Computed values

crystal; space group; method; result
Cu3In2(PO4)4; P2_1/c; r2SCAN+U; "average partial charge on copper by Bader partitioning 1.32 e; average partial charge on indium by Bader partitioning 2.13 e; average partial charge on phosphorus by Bader partitioning 3.87 e; average partial charge on oxygen by Bader partitioning -1.48 e"
Sr3Rh4Al12; P6_3/mmc; DFT (r2SCAN); "Drude plasma frequency 2.09 eV; Fermi velocity v_F (rms) 3.22 ×10⁵ m/s; interconnect figure of merit ρλ 42.0 ×10⁻¹⁶ Ω m²; minimum unscreened plasma frequency 1.37 eV; largest principal plasma frequency 2.36 eV; product of resistivity and electron mean free path along the most favourable axis 34.0 ×10⁻¹⁶ Ω m²"
Ag4Br3Cl2; C2/c; r2SCAN+rVV10; "Drude plasma frequency 1.74 eV; Fermi velocity v_F (rms) 1.82 ×10⁵ m/s; interconnect figure of merit ρλ 31.8 ×10⁻¹⁶ Ω m²; minimum unscreened plasma frequency 0.67 eV; largest principal plasma frequency 2.33 eV; product of resistivity and electron mean free path along the most favourable axis 19.8 ×10⁻¹⁶ Ω m²"
PtSi2; Cmce; DFT (r2SCAN); "total DOS at the Fermi energy calculated with SOC 0.23 per eV per atom; SOC-corrected cohesive energy 5.14 eV atom⁻¹"
Sc5CS4; I4/mmm; DFT (r2SCAN); "interband ε_2 at 0.5 eV 20; interband ε_2 at 0.75 eV 4.0; interband ε_2 at 1 eV 2.1; interband ε_2 at 1.25 eV 1.4; interband ε_2 at 1.5 eV 1.8; interband ε_2 at 2 eV 5.1"
Ni12RhGe3; P4/mmm; DFT (r2SCAN); "mean Bader basin volume V_Bader of Ni 10.6 Å3; mean Bader basin volume V_Bader of Rh 14.2 Å3; mean Bader basin volume V_Bader of Ge 12.5 Å3"
Rb2PdPt2S4; Fmmm; r2SCAN+rVV10 shifted to the HSE06 gap; "refractive index at 589 nm for light polarized along a 2.74; refractive index n along [010] at λ = 589 nm 2.91; refractive index n in the crystallographic c direction at λ = 589 nm 2.76"
Ba2Pd6InSi; R-3m; DFT (r2SCAN); "C11 119 GPa; C12 67.5 GPa; C13 65.9 GPa; C33 100 GPa; C44 5.6 GPa; C14 -11.9 GPa"
Ni6AlGe; P4/mmm; DFT (r2SCAN); "nearest-neighbour bond length d(Ni–Ge) 2.46 Å; shortest Ni–Ni bond length 2.46 Å; nearest-neighbour bond length d(Ni–Al) 2.47 Å"
CaMnTeO6; P-31c; r2SCAN+U; "pressure coefficient of the band gap dE_g/dP 21.9 meV/GPa; computed volume deformation potential of the band gap a_V -2.33 eV; computed slope of the minimum direct gap vs. ln(V/V_0) -2.35 eV; logarithmic derivative of the magnetic moment with respect to volume 0.25; incompressibility K 106 GPa"
Hf2Al3Ge3; P-4m2; DFT (r2SCAN); "main component V_zz of the EFG tensor at Hf -5.20 ×10²¹ V/m²; quadrupole asymmetry parameter for hafnium 0.16; absolute value of the nuclear quadrupole coupling constant of hafnium 423 MHz; highest ν_NQR(Hf) 90.5 MHz"
scheelite CaCrO4; -; DFT (r2SCAN); energy offset between the first and second valence bands 0.00 eV
ZnMnAsO6; P-31c; r2SCAN+U; "Drude plasma frequency 1.54 eV; Fermi velocity v_F (rms) 1.42 ×10⁵ m/s; interconnect figure of merit ρλ 32.5 ×10⁻¹⁶ Ω m²; minimum unscreened plasma frequency 1.00 eV; largest principal plasma frequency 2.26 eV; product of resistivity and electron mean free path along the most favourable axis 15.7 ×10⁻¹⁶ Ω m²"
Rb3Mn2I2Cl5; I4/mmm; r2SCAN+U+rVV10; "absolute value of the nuclear quadrupole coupling constant of iodine 311 MHz; highest ν_NQR(I) 93.4 MHz"
Pd8ZnAs2; Cm; DFT (r2SCAN); "average partial charge on palladium by Bader partitioning -0.12 e; average partial charge on zinc by Bader partitioning 0.54 e; average partial charge on arsenic by Bader partitioning 0.21 e"
GaCrF5; C2/c; hybrid DFT (HSE06); computed minimum direct band gap 3.66 eV